First-principles data

[BEEF-vdW] ordered YAs₀.₁₂₅P₀.₃₇₅Sb₀.₅ (space group I4/mmm): electronic DOS in a window of about ±0.4 eV centered on the Fermi energy = 0.130 states/eV per atom
[DFT-LDA] ScCoC (space group P42/mmc), no spin: electronic DOS in a window of about ±0.4 eV centered on the Fermi energy = 0.674 states/eV per atom